Computed values

1. rhombohedral CsGeBr3 [R3m], (11-20) surface plane, 12.0 Å film: PBE+D3 calculated band gap 2.25 eV